Simulation summary

| compound | symmetry | system | theory | longest distance from Ga to its first shell of neighbours [Å] | strain normal to the (001) plane [%] |
|---|---|---|---|---|---|
| InGaAl2O6 | Cm | +1% biaxial strain in the (001) plane | PBE | 2.138 | -0.680 |
| ordered Ga0.4Al0.6 | C2/m, No. 12 | under biaxial strain of -2.4% in the (001) plane | PBE | 3.025 | 3.343 |